formula, symmetry, system, method, remark, result
Ta-Tc-Ir-Al compound TaTcIrAl, F-43m, "(1 1 0) surface plane, 10.9 Å thick", rev-vdW-DF2, -, computed band-gap energy 0.0 eV
Nb-Pt-Al compound Nb6PtAl, Pm-3, "neutral antisite Nb on the Al sublattice (Nb_Al), relative to the pure elements, supercell of 32 atoms", DFT (r2SCAN), -, formation enthalpy 0.7 eV
MgZr2In, I4/mmm, -, DFT (LDA), -, electronic density of states near the Fermi level (within about 0.4 eV) 0.890 states/eV per atom
Be2Zn2TeS3, Cm, -, PET-MAD-S 1.6 (machine-learned potential), -, incompressibility 73 GPa
V-Ir-Ga compound V6IrGa, Pm-3, "neutral Ga-site vacancy (v_Ga), relative to the pure elements, supercell of 32 atoms", hybrid DFT (HSE06), doubtful: it includes the strain energy of another functional's geometry, formation enthalpy 4.5 eV
MgCdZnTe3 (magnesium cadmium zinc telluride), Imm2, "(0 1 0) surface plane, 6.7 Å thick", hybrid DFT (HSE06), -, computed minimum direct band gap 2.573 eV
Ca2RuIr3Si4 (calcium ruthenium iridium silicide), P-4m2, -, r²SCAN+SOC, -, electronic density of states near the Fermi level (within about 0.4 eV) 0.427 states/eV per atom
CaMgY2, -, "(110) film, about 8 Å thick (on the ordered crystal's own axes), with Sr for the outermost Ca", EV93, -, electron work function 2.6 eV
Nb-V-Ru compound NbV4Ru, Amm2, -, DFT-PBEsol, -, reflectivity at 589 nm 59.18 %; real part of the complex refractive index at 589 nm 3.210; Im(ñ) at 589 nm 3.705; real part of the complex refractive index at 193 nm 0.908; Im(ñ) at 193 nm 2.455
Si, Ia-3, "Ir substituting for Si, 1 in 64", GFN1-xTB (tight binding), -, computed E_LUMO − E_HOMO 0.000 eV
Ca8Sb5Te, I-4, -, DFT (r2SCAN), -, a-axis lattice constant 9.470 Å; lattice parameter c 9.489 Å
Cu2ZnSiS3Se, Cm, -, SCAN+rVV10, doubtful: it includes the strain energy of another functional's geometry, E_form -0.6 eV per atom
Hf3PdNiAuAl3, P3, "neutral Hf-site vacancy (V_Hf), simulation box of 27 atoms", DFT-PBEsol, -, electronic density of states near the Fermi level (within about 0.4 eV) 0.585 states/eV per atom
TaRuSi (tantalum ruthenium silicide), P21/m, -, optPBE-vdW, -, electronic density of states near the Fermi level (within about 0.4 eV) 0.632 states/eV per atom
ordered Mg0.5Zn0.5S, Pnma, -, SevenNet-0 (machine-learned potential), -, E_form -1.0 eV per atom
Co2TlSe2, I4/mmm, "(101) surface, 10.9 Å film", DFT (LDA), -, electron work function 4.6 eV